Computed values

amorphous SiO2 with 4.1 OH per 100 Å² of surface, dichlorobis(cyclopentadienyl)hafnium adsorbed on a full inhibitor layer of (dimethylamino)trimethylsilane (bound by SiMe3(NMe2) + H* → SiC3H9* + C2H7N; 2.8 per nm²), less one molecule per cell,, slab cell with a surface area of 1.45 nm²; HSE06-D3(BJ)//r2SCAN+rVV10 (remark: not checked against measurements; one patch of a glass that a learned potential made; the slab has a lower form); E_ads of the molecule (negative = bound) -0.95 eV